Calculated properties

Task: estimate the r2SCAN result for cubic potassium hexabromoplatinate(IV) (shear strain of +2.4% between the [110] and [001] directions).
Answer: directionally averaged hole effective mass (harmonic mean) 1.109 mₑ, strain-induced change in total energy 0.550 meV/atom and shearing stress 0.238 GPa

Q: What does PET-MAD-S 1.6 (machine-learned potential) give for tetragonal SrBaZr2O6 (P4/mmm) (shear strain of +6.75% between the [001] and [100] directions)?
A: The strain-induced change in total energy is 16.32 meV/atom and the shearing stress is 5.372 GPa.